DFT results

TaV₃Sn₄ [Amm2, no. 38] by r2SCAN+SOC (remark: doubtful: it includes the strain energy of another functional's geometry) => formation energy referenced to the I4/mmm phases of VSn and TaSn 24.67 meV per atom
TaVSn₂ [I4mm, no. 107] by RPA@r2SCAN => formation energy referenced to the I4/mmm phases of VSn and TaSn 15.55 meV per atom